Formula & Space group & Theory & Remark & Volume [Å³ per atom] \\
\hline
Sn$_2$Mg$_2$GeO$_8$ & C2 & rigid-ion Morse (force field) & - & 12 \\
ordered SnCdSe$_{1.5}$Te$_{0.5}$ & Pm & SevenNet-l3i5 (machine-learned potential) & doubtful: it relaxed to a cell whose proportions differ from the given one's by over 8% & 34 \\